Relaxed structures from a DFT study of these cases:
- the reaction NH2(surface) + HF(g) → F(surface) + NH3(g) on a rearranged form of amorphous Si3N4 with NH2 and NH, after replacing 0.9 NH2 per nm² by F
- the reaction NH2(surface) + 1/2 F2(g) → F(surface) + 1/2 N2(g) + H2(g) on a rearranged form of amorphous Si3N4 with NH2 and NH, after replacing 0.9 NH2 per nm² by F
- the reaction NH2(surface) + HF(g) → F(surface) + NH3(g) on a rearranged form of amorphous Si3N4 with NH2 and NH, after replacing 1.7 NH2 per nm² by F
- the reaction NH2(surface) + 1/2 F2(g) → F(surface) + 1/2 N2(g) + H2(g) on a rearranged form of amorphous Si3N4 with NH2 and NH, after replacing 1.7 NH2 per nm² by F
- the reaction NH2(surface) + HF(g) → F(surface) + NH3(g) on a rearranged form of amorphous Si3N4 with NH2 and NH, after replacing 2.6 NH2 per nm² by F
- the reaction NH2(surface) + 1/2 F2(g) → F(surface) + 1/2 N2(g) + H2(g) on a rearranged form of amorphous Si3N4 with NH2 and NH, after replacing 2.6 NH2 per nm² by F
- the reaction NH2(surface) + HF(g) → F(surface) + NH3(g) on a rearranged form of amorphous Si3N4 with NH2 and NH, after replacing 3.4 NH2 per nm² by F
- the reaction NH2(surface) + 1/2 F2(g) → F(surface) + 1/2 N2(g) + H2(g) on a rearranged form of amorphous Si3N4 with NH2 and NH, after replacing 3.4 NH2 per nm² by F

They can include metastable forms and reference structures, such as a clean host or a free molecule. Learned potentials proposed many of the starting structures, and made any amorphous part.

The surface at one coverage (FH26N45Si31), relaxed in r2SCAN+rVV10 with the first 39 atoms held:
103
Lattice="10.7284 0 0 0.5929 10.8538 0 0 0 29" pbc="T T F"
H 2.188 4.547 2
H 5.754 2.33 2.18
H 10.494 4.261 2.169
H 3.997 7.335 2.398
H 6.981 8.052 2.417
H 3.483 2.948 2.589
H 6.258 10.457 2.727
H 5.228 4.859 2.786
Si 1.007 4.577 2.898
H 1.956 8.568 3.009
H 10.335 1.802 3.179
N 3.734 6.919 3.282
Si 5.192 1.868 3.478
N 3.711 2.662 3.536
N 8.811 6.255 3.483
H 2.967 10.382 3.474
N 5.474 0.144 3.553
H 8.732 0.884 3.605
H 11.187 8.916 3.608
N 0.959 6.191 3.706
Si 7.428 7.49 3.714
N 8.138 0.096 3.828
Si 4.791 5.75 3.882
Si 2.231 7.385 3.867
N 10.335 8.554 4.019
N 1.193 3.546 4.276
Si 10.277 6.88 4.401
N 3.258 10.443 4.433
Si 10.619 2.415 4.501
N 6.178 6.616 4.522
Si 6.697 0.455 4.707
N 6.376 2.136 4.84
Si 2.889 3.427 4.774
Si 9.291 9.658 4.783
Si 8.696 4.95 4.914
N 7.897 8.588 4.904
N 9.094 3.269 4.985
N 3.942 4.813 5.137
N 2.371 7.853 5.543
Si 2.21 0.776 5.619
N 0.487 1.091 5.574
Si 3.504 9.25 5.628
Si 7.536 2.981 5.802
N 9.792 5.957 5.792
N 7.293 4.705 5.944
N 3.03 2.252 6.007
N 5.031 8.658 6.02
Si 6.706 8.969 6.1
Si 6.473 6.212 6.229
N 7.026 10.668 6.311
N 9.606 10.413 6.394
Si 3.986 5.052 6.84
N 3.302 10.511 6.814
Si 10.531 0.138 6.945
Si 1.987 7.023 7.098
N 7.103 7.631 7.149
N 8.065 2.091 7.21
Si 7.758 0.341 7.301
N 2.358 5.298 7.302
N 5.066 6.266 7.255
Si 9.995 5.684 7.46
H 5.3 1.01 7.648
Si 3.603 2.425 7.643
N 4.674 3.709 7.592
Si 4.727 7.931 7.623
N 0.939 9.575 7.732
N 10.528 4.051 7.81
N 0.402 6.938 7.764
N 3.063 7.957 8.125
Si 9.474 2.66 8.199
N 4.535 1.169 8.308
N 10.517 1.265 8.295
Si 1.442 4.225 8.349
Si 4.181 10.634 8.304
H 5.215 3.897 8.423
N 8.63 5.875 8.498
N 2.2 2.691 8.619
Si 7.933 7.407 8.636
Si 10.75 8.39 8.572
N 5.131 9.251 8.68
N 9.15 8.598 8.811
H 6.09 9.533 8.825
Si 2.152 9.27 8.924
N 7.353 0.029 8.969
H 8.472 5.084 9.126
H 6.771 0.772 9.342
Si 1.246 1.384 9.286
N 2.843 10.784 9.39
N 8.731 3.142 9.681
F 1.39 4.927 9.794
H 7.961 2.569 9.998
N 1.022 8.566 9.989
Si 8.257 9.496 9.955
N 7.22 8.086 10.066
H 9.397 3.259 10.438
H 6.268 8.04 10.392
H 1.235 7.772 10.575
N 0.732 1.943 10.828
H 1.438 2.446 11.349
H 0.296 1.26 11.434
N 8.68 10.06 11.488
H 8.653 0.034 11.58
H 8.823 9.417 12.249

The surface at one coverage (F2H24N44Si31), relaxed in r2SCAN+rVV10 with the first 39 atoms held:
101
Lattice="10.7284 0 0 0.5929 10.8538 0 0 0 29" pbc="T T F"
H 2.188 4.547 2
H 5.754 2.33 2.18
H 10.494 4.261 2.169
H 3.997 7.335 2.398
H 6.981 8.052 2.417
H 3.483 2.948 2.589
H 6.258 10.457 2.727
H 5.228 4.859 2.786
Si 1.007 4.577 2.898
H 1.956 8.568 3.009
H 10.335 1.802 3.179
N 3.734 6.919 3.282
Si 5.192 1.868 3.478
N 3.711 2.662 3.536
N 8.811 6.255 3.483
H 2.967 10.382 3.474
N 5.474 0.144 3.553
H 8.732 0.884 3.605
H 11.187 8.916 3.608
N 0.959 6.191 3.706
Si 7.428 7.49 3.714
N 8.138 0.096 3.828
Si 4.791 5.75 3.882
Si 2.231 7.385 3.867
N 10.335 8.554 4.019
N 1.193 3.546 4.276
Si 10.277 6.88 4.401
N 3.258 10.443 4.433
Si 10.619 2.415 4.501
N 6.178 6.616 4.522
Si 6.697 0.455 4.707
N 6.376 2.136 4.84
Si 2.889 3.427 4.774
Si 9.291 9.658 4.783
Si 8.696 4.95 4.914
N 7.897 8.588 4.904
N 9.094 3.269 4.985
N 3.942 4.813 5.137
N 2.371 7.853 5.543
Si 2.219 0.778 5.621
N 0.495 1.092 5.567
Si 3.508 9.252 5.631
Si 7.531 2.987 5.793
N 9.778 5.965 5.795
N 7.291 4.706 5.94
N 3.033 2.255 6.01
N 5.036 8.657 6.022
Si 6.71 8.971 6.105
Si 6.466 6.21 6.227
N 7.037 10.667 6.318
N 9.614 10.422 6.382
Si 3.984 5.045 6.843
N 3.314 10.514 6.817
Si 10.54 0.135 6.933
Si 1.994 7.019 7.098
N 7.103 7.622 7.149
N 8.071 2.107 7.2
Si 7.771 0.347 7.304
N 2.355 5.289 7.305
N 5.061 6.263 7.252
Si 9.991 5.695 7.455
N 4.665 3.704 7.603
Si 4.731 7.93 7.626
Si 3.589 2.422 7.657
N 0.952 9.583 7.73
H 5.349 1.063 7.778
N 10.514 4.06 7.797
N 0.407 6.936 7.753
Si 9.501 2.653 8.123
N 3.067 7.955 8.125
N 10.513 1.277 8.268
Si 4.191 10.636 8.313
N 4.516 1.183 8.351
H 5.197 3.895 8.44
Si 1.437 4.214 8.35
N 8.617 5.878 8.509
N 2.17 2.674 8.618
Si 7.937 7.436 8.635
Si 10.757 8.393 8.552
N 5.138 9.249 8.681
N 9.155 8.62 8.753
Si 2.155 9.265 8.933
H 6.089 9.517 8.886
N 7.418 0.072 8.98
Si 1.22 1.347 9.31
H 8.667 5.273 9.32
H 7.071 0.908 9.438
N 2.849 10.779 9.397
F 8.882 2.98 9.58
F 1.347 4.918 9.79
Si 8.336 9.531 9.948
N 1.017 8.548 9.975
N 7.267 8.136 10.075
H 6.337 8.079 10.456
H 1.225 7.755 10.565
N 0.609 1.637 10.874
H 10.587 2.304 10.985
N 8.892 10.062 11.447
H 9.603 10.782 11.459
H 1.267 1.711 11.635
H 9.058 9.384 12.174

The surface at one coverage (F3H22N43Si31), relaxed in r2SCAN+rVV10 with the first 39 atoms held:
99
Lattice="10.7284 0 0 0.5929 10.8538 0 0 0 29" pbc="T T F"
H 2.188 4.547 2
H 5.754 2.33 2.18
H 10.494 4.261 2.169
H 3.997 7.335 2.398
H 6.981 8.052 2.417
H 3.483 2.948 2.589
H 6.258 10.457 2.727
H 5.228 4.859 2.786
Si 1.007 4.577 2.898
H 1.956 8.568 3.009
H 10.335 1.802 3.179
N 3.734 6.919 3.282
Si 5.192 1.868 3.478
N 3.711 2.662 3.536
N 8.811 6.255 3.483
H 2.967 10.382 3.474
N 5.474 0.144 3.553
H 8.732 0.884 3.605
H 11.187 8.916 3.608
N 0.959 6.191 3.706
Si 7.428 7.49 3.714
N 8.138 0.096 3.828
Si 4.791 5.75 3.882
Si 2.231 7.385 3.867
N 10.335 8.554 4.019
N 1.193 3.546 4.276
Si 10.277 6.88 4.401
N 3.258 10.443 4.433
Si 10.619 2.415 4.501
N 6.178 6.616 4.522
Si 6.697 0.455 4.707
N 6.376 2.136 4.84
Si 2.889 3.427 4.774
Si 9.291 9.658 4.783
Si 8.696 4.95 4.914
N 7.897 8.588 4.904
N 9.094 3.269 4.985
N 3.942 4.813 5.137
N 2.371 7.853 5.543
Si 2.219 0.778 5.62
N 0.494 1.092 5.571
Si 3.509 9.25 5.63
Si 7.534 2.985 5.795
N 9.78 5.963 5.795
N 7.291 4.705 5.939
N 3.034 2.255 6.01
N 5.036 8.657 6.024
Si 6.711 8.97 6.106
Si 6.469 6.21 6.228
N 7.036 10.667 6.318
N 9.611 10.42 6.385
Si 3.983 5.05 6.841
N 3.315 10.513 6.816
Si 10.537 0.131 6.931
Si 1.987 7.021 7.097
N 7.111 7.62 7.147
N 8.079 2.102 7.199
Si 7.769 0.345 7.305
N 2.353 5.293 7.299
N 5.062 6.266 7.252
Si 9.987 5.692 7.457
N 4.669 3.711 7.602
Si 4.725 7.929 7.627
Si 3.599 2.427 7.652
N 0.947 9.576 7.722
H 5.349 1.057 7.774
N 10.515 4.057 7.803
N 0.4 6.937 7.758
Si 9.499 2.651 8.144
N 3.062 7.955 8.124
N 4.517 1.184 8.347
N 10.521 1.269 8.28
Si 4.192 10.637 8.31
H 5.197 3.904 8.441
Si 1.435 4.229 8.353
N 8.613 5.871 8.509
N 2.178 2.688 8.616
Si 7.934 7.428 8.638
Si 10.75 8.395 8.559
N 5.13 9.249 8.681
N 9.149 8.617 8.774
Si 2.152 9.266 8.925
H 6.078 9.501 8.912
N 7.415 0.069 8.981
Si 1.252 1.361 9.258
H 8.661 5.263 9.318
H 7.058 0.904 9.435
N 2.839 10.786 9.385
F 8.859 2.979 9.578
F 1.363 4.934 9.787
N 1.013 8.568 9.977
Si 8.309 9.527 9.957
N 7.249 8.125 10.07
H 6.328 8.049 10.467
H 1.212 7.792 10.592
F 0.749 1.764 10.706
N 8.793 10.064 11.474
H 8.802 0.015 11.56
H 8.924 9.415 12.232

The surface at one coverage (F4H20N42Si31), relaxed in r2SCAN+rVV10 with the first 39 atoms held:
97
Lattice="10.7284 0 0 0.5929 10.8538 0 0 0 29" pbc="T T F"
H 2.188 4.547 2
H 5.754 2.33 2.18
H 10.494 4.261 2.169
H 3.997 7.335 2.398
H 6.981 8.052 2.417
H 3.483 2.948 2.589
H 6.258 10.457 2.727
H 5.228 4.859 2.786
Si 1.007 4.577 2.898
H 1.956 8.568 3.009
H 10.335 1.802 3.179
N 3.734 6.919 3.282
Si 5.192 1.868 3.478
N 3.711 2.662 3.536
N 8.811 6.255 3.483
H 2.967 10.382 3.474
N 5.474 0.144 3.553
H 8.732 0.884 3.605
H 11.187 8.916 3.608
N 0.959 6.191 3.706
Si 7.428 7.49 3.714
N 8.138 0.096 3.828
Si 4.791 5.75 3.882
Si 2.231 7.385 3.867
N 10.335 8.554 4.019
N 1.193 3.546 4.276
Si 10.277 6.88 4.401
N 3.258 10.443 4.433
Si 10.619 2.415 4.501
N 6.178 6.616 4.522
Si 6.697 0.455 4.707
N 6.376 2.136 4.84
Si 2.889 3.427 4.774
Si 9.291 9.658 4.783
Si 8.696 4.95 4.914
N 7.897 8.588 4.904
N 9.094 3.269 4.985
N 3.942 4.813 5.137
N 2.371 7.853 5.543
Si 2.217 0.779 5.62
N 0.493 1.091 5.57
Si 3.508 9.251 5.63
Si 7.534 2.985 5.796
N 9.779 5.963 5.796
N 7.291 4.704 5.94
N 3.035 2.254 6.008
N 5.036 8.657 6.024
Si 6.711 8.968 6.105
Si 6.469 6.209 6.226
N 7.036 10.666 6.32
N 9.61 10.417 6.389
Si 3.984 5.052 6.842
N 3.312 10.514 6.814
Si 10.538 0.131 6.935
Si 1.987 7.021 7.097
N 7.121 7.617 7.141
N 8.078 2.1 7.2
Si 7.768 0.349 7.304
N 2.354 5.295 7.298
N 5.063 6.269 7.252
Si 9.987 5.689 7.457
N 4.671 3.712 7.6
Si 4.717 7.931 7.627
Si 3.6 2.429 7.65
N 0.948 9.573 7.721
H 5.352 1.06 7.779
N 10.516 4.057 7.801
N 0.4 6.935 7.756
Si 9.501 2.652 8.147
N 3.058 7.957 8.126
N 4.516 1.185 8.347
N 10.522 1.27 8.28
Si 4.188 10.642 8.308
H 5.193 3.904 8.444
Si 1.437 4.229 8.354
N 8.612 5.865 8.513
N 2.179 2.689 8.61
Si 7.93 7.418 8.635
Si 10.759 8.39 8.56
N 5.126 9.253 8.677
N 9.157 8.602 8.783
Si 2.151 9.272 8.932
H 6.076 9.513 8.89
N 7.412 0.07 8.989
Si 1.251 1.367 9.264
H 8.673 5.266 9.328
N 2.839 10.791 9.386
H 7.121 0.92 9.461
F 8.852 2.986 9.572
F 1.362 4.937 9.783
Si 8.302 9.511 9.921
N 1.008 8.578 9.977
N 7.232 8.139 10.053
H 6.311 8.064 10.451
H 1.187 7.839 10.64
F 0.759 1.789 10.704
F 8.836 9.962 11.33

The surface at one coverage (F4H20N42Si31), relaxed in r2SCAN+rVV10 with the first 39 atoms held:
97
Lattice="10.7284 0 0 0.5929 10.8538 0 0 0 29" pbc="T T F"
H 2.188 4.547 2
H 5.754 2.33 2.18
H 10.494 4.261 2.169
H 3.997 7.335 2.398
H 6.981 8.052 2.417
H 3.483 2.948 2.589
H 6.258 10.457 2.727
H 5.228 4.859 2.786
Si 1.007 4.577 2.898
H 1.956 8.568 3.009
H 10.335 1.802 3.179
N 3.734 6.919 3.282
Si 5.192 1.868 3.478
N 3.711 2.662 3.536
N 8.811 6.255 3.483
H 2.967 10.382 3.474
N 5.474 0.144 3.553
H 8.732 0.884 3.605
H 11.187 8.916 3.608
N 0.959 6.191 3.706
Si 7.428 7.49 3.714
N 8.138 0.096 3.828
Si 4.791 5.75 3.882
Si 2.231 7.385 3.867
N 10.335 8.554 4.019
N 1.193 3.546 4.276
Si 10.277 6.88 4.401
N 3.258 10.443 4.433
Si 10.619 2.415 4.501
N 6.178 6.616 4.522
Si 6.697 0.455 4.707
N 6.376 2.136 4.84
Si 2.889 3.427 4.774
Si 9.291 9.658 4.783
Si 8.696 4.95 4.914
N 7.897 8.588 4.904
N 9.094 3.269 4.985
N 3.942 4.813 5.137
N 2.371 7.853 5.543
Si 2.183 0.792 5.597
N 0.47 1.087 5.575
Si 3.487 9.245 5.63
Si 7.53 2.998 5.774
N 9.807 5.949 5.783
N 7.278 4.711 5.918
N 3.066 2.228 6.012
N 5.027 8.71 6.082
Si 6.719 8.973 6.11
Si 6.454 6.215 6.22
N 7.045 10.665 6.292
N 9.622 10.388 6.393
N 3.141 10.495 6.807
Si 3.997 5.044 6.857
Si 10.55 0.069 6.983
N 7.121 7.622 7.143
Si 7.773 0.394 7.221
N 8.125 2.118 7.151
Si 1.997 7.04 7.151
N 2.377 5.305 7.338
N 5.053 6.294 7.251
Si 10.043 5.642 7.429
N 4.687 3.689 7.619
Si 3.676 2.351 7.673
Si 4.779 7.985 7.705
N 10.584 4.014 7.753
N 0.394 6.912 7.817
N 0.808 9.511 7.895
Si 9.543 2.645 8.082
N 3.083 8.006 8.182
N 10.51 1.247 8.286
Si 4.005 10.588 8.262
N 4.492 1.043 8.377
H 5.239 3.9 8.44
Si 1.489 4.169 8.353
N 8.635 5.749 8.412
N 2.215 2.616 8.602
Si 7.862 7.235 8.633
Si 10.642 8.286 8.738
N 5.25 9.409 8.669
N 7.268 0.08 8.836
N 9.009 8.36 9.132
Si 2.06 9.206 9.057
H 8.638 5.115 9.202
Si 6.186 10.802 9.15
Si 1.212 1.346 9.337
H 8.674 9.292 9.37
N 2.764 10.725 9.437
F 8.892 2.977 9.526
H 7.763 0.565 9.579
F 1.373 4.846 9.799
F 6.749 7.076 9.764
N 0.975 8.446 10.105
F 5.539 0.139 10.726
H 1.176 7.701 10.754
N 0.622 1.718 10.876
H 10.503 2.25 10.994
H 1.261 1.861 11.643
